Simulation summary

When Mn single atom on pristine 1H-phase NbS2 monolayer, free-standing is calculated with RPBE on rev-vdW-DF2 geometries (remark: the same calculation in r2SCAN+rVV10 missed its lab check), the adsorption energy at the most stable site, relative to the isolated atom (positive = bound) is 3.39 eV and the transition-state energy for penetration relative to the free atom is -0.14 eV. When the Si_Cu-H_i pair in cubic Cu [Fm-3m] (108-site cell, d_pair = 3.16 Å, 3 host neighbors in common, CN(H–Cu) = 6) is calculated with RPBE on rescaled r2SCAN geometries (remark: not checked against measurements), the Eb (positive if bound) is -0.011 eV.